Simulation summary

Ru at the [1$\bar{1}$0] Σ19 (331) symmetric tilt GB in fcc Cu, substituting for Cu, 0.9 solute atoms per nm² by PBEsol + Landauer transport (remark: the same calculation in r2SCAN missed its lab check on pure metals' clean boundaries; may not be converged) → Δγ$_{GB}$ (specific resistance change from the clean GB) 0.128 fΩ m², RA 0.380 fΩ m², mean electron reflectance 30.5 %, conductance per area from the Landauer formula 0.8036 ×10¹⁵ S/m²